{"compound": "O5Sc2Ti(110) surface", "space_group": "#63", "system": "against: GaAs", "method": "HSE06, as a correction to r²SCAN", "HSE06 ionization potential [eV]": 7.41, "EA (HSE06) [eV]": 2.48}
{"compound": "NbReO6", "space_group": "P-421m", "system": "(001) surface", "method": "HSE06, as a correction to r²SCAN+rVV10", "HSE06 ionization potential [eV]": 9.14, "hybrid-functional (HSE06) electron affinity at the most stable facet [eV]": 5.79}